Computed values

When Ga on As's site next to Si on As's site in zinc-blende GaAs (F-43m) (charge +1, spin 1, about Cs symmetry, nucleus: As with 4 Ga at 2.45 to 2.48 Å, 3.88 Å from the atom with the most spin, mean of 2 alike) is calculated with r²SCAN on HSE06 geometries (remark: the ground state is unsure), the ⁷⁵As nuclear quadrupole coupling constant is 25.7 MHz and the Voronoi spin population of the atom is 0.039 electrons.